Computed values

At the LDA level, the P_{As} defect (next to 6 Rh and 3 Sc) in ScRhAs (No. 157) (1 in 9) (remark: doubtful: it includes the strain energy of another functional's geometry) shows a substitution energy E_sub of -0.72 eV.

According to HSE06, the V_{Cu}[0] defect (11-fold site) in Cu3In2 (No. 164) (45-atom cell, Cu-rich) (remark: doubtful: it includes the strain energy of another functional's geometry) has an energy of formation of 0.37 eV.

According to HSE06, Y2CF2 (11-20) (No. 164) (5.4 Å film) has a CBM depth below vacuum of 2.08 eV.

At the PBEsol level, the (010) surface of Sr3Pd2Sn3 (C2/m) (9.3 Å film) shows a surface energy σ of 0.99 J/m^2.

At the HSE06 level, Ba2SH2 (No. 164) shows a calculated energy gap of 3.01 eV.

At the HSE06 level, a neutral Mg-on-In antisite in Mg5In (Cmmm) (36-atom cell) shows a near-Fermi-level density of states (DOS, window half-width ≈ 0.4 eV) of 0.393 states/eV per atom.

At the PBEsol level, A15 V3Si shows a near-Fermi-level density of states (DOS, window half-width ≈ 0.4 eV) of 1.247 states/eV per atom.

According to PBEsol, Ca6Mg2O (No. 225) has a near-Fermi-level density of states (DOS, window half-width ≈ 0.2 eV) of 0.850 states/eV per atom.

At the PET-OMat-S (machine-learned potential) level, VRuCoGa (P4mm) (remark: without LO-TO splitting) shows a highest-frequency Γ mode without LO–TO splitting of 294 cm-1.

According to r²SCAN, a neutral Hf vacancy in HfTiN2 (R-3m) (28-atom cell) has a near-Fermi-level density of states (DOS, window half-width ≈ 0.4 eV) of 0.286 states/eV per atom.

At the r²SCAN level, S substituting for Se in La2AsSe (P4/mmm) (1 in 8) shows a substitution energy E_sub of -0.30 eV.

At the SevenNet-l3i5 (machine-learned potential) level, the (010) surface of GaNbO4 (P2/c) (11.1 Å film) shows a surface energy σ of 0.94 J/m^2.

According to r²SCAN, Ta5Ti (No. 187) has a formation energy per atom of 0.19 eV/atom.

According to MACE-MPA-0 (machine-learned potential), La2YRhPd2Sn3 (No. 38) has a lowest zone-center optical phonon frequency (negative if imaginary) of 77.08 cm-1.

According to r²SCAN, the O_{N} defect (site 1 of 2) in Mn4ZnN3 (No. 194) (16.7% O) has a unit-cell parameter a of 2.954 Å, a c-axis length of 22.93 Å, a mean dopant–neighbour distance over the 6 closest atoms of 2.168 Å and a relative change in volume per atom of 1.449 %.

According to SCAN+rVV10, RbCrSe2 (11-20) (No. 160) (5.7 Å film) (remark: doubtful: the cell's symmetry or starting geometry may have kept it from a lower structure) has a valence band maximum below the vacuum level of 3.42 eV.

According to v2-sregTM, the Te_{P} defect in Y6SbP2S3 (No. 12) (12.5% Te) has a near-Fermi-level density of states (DOS, window half-width ≈ 0.4 eV) of 0.343 states/eV per atom.

At the r²SCAN level, a neutral Ge vacancy (site 3 of 7) in Sn3Ge7 (Imm2) (30-atom cell, Sn-rich) shows an energy of formation of 2.66 eV.

According to PBEsol, SmOF (001) (No. 62) (3.4 Å film) has a total magnetic moment per atom of 1.67 Bohr magnetons per atom.

According to PBEsol, In3AlP2As2 (Cmm2) has a mean atomic volume of 25.3 Å³ per atom.

At the HSE06 level, Pd2Ni (110) (No. 71) (10.8 Å film) shows a total magnetic moment per atom of 0.58 Bohr magnetons per atom.

At the HSEsol level, the Zn_{Al} defect (12-fold site) in ZrCu4Al8 (No. 12) (1 in 16) shows a near-Fermi-level density of states (DOS, window half-width ≈ 0.4 eV) of 0.255 states/eV per atom.

According to MS1, CrPd4 (001) (No. 87) (5.8 Å film) (remark: not the ground state) has a near-Fermi-level density of states (DOS, window half-width ≈ 0.2 eV) of 0.980 states/eV per atom, a spin polarisation near the Fermi level of 55.38 % and a maximum atom-resolved spin moment of 3.656 μ_B.

According to PBEsol, MgSc3Au2 (No. 123) (remark: without LO-TO splitting) has a highest-frequency Γ mode without LO–TO splitting of 270 cm-1.

At the r²SCAN level, the V_{Se}[0] defect (site 1 of 4) in RbCrSnSe4 (No. 6) (28-atom cell) (remark: doubtful: the moment doesn't fit the electron count, so bands are partly filled on this k-mesh) shows a M_tot per cell of 10.5 μ_B and a maximum atom-resolved spin moment of 3.160 μ_B.

According to HSE06, Ag7In3 (100) (No. 12) (14.6 Å film) (remark: doubtful: it includes the strain energy of another functional's geometry) has a surface energy σ of 0.77 J/m^2.

At the HSE06 level, a (010) film of Ni5Al (about 11 Å thick ({110} on the underlying cubic axes), with Pt for the outermost Ni) (remark: doubtful) shows a work function Φ of 4.84 eV.

At the PET-MAD-S 1.6 (machine-learned potential) level, Ti3Cu4Si2 (10-10) (No. 189) (10.5 Å film) shows a surface energy σ of 2.40 J/m^2.

At the HISS level, a sheet of ordered Hf0.5Zr0.5STe (No. 8) (1 layer) shows a valence band maximum below the vacuum level of 5.55 eV.

According to r²SCAN+D3(BJ)-ATM, In3Si3PTe8 (No. 1) (close pair) (remark: doubtful: it includes the strain energy of another functional's geometry) has a pair interaction energy E_int (negative values indicate attraction) of 0.058 eV.

According to r²SCAN, CsTiTe2 (C2/c) has a unit-cell parameter a of 8.326 Å, a b lattice parameter of 13.77 Å and a c-axis length of 6.483 Å.

According to r²SCAN, Sc2TaV5Ru8 (No. 139) has a formation energy per atom of -0.40 eV/atom.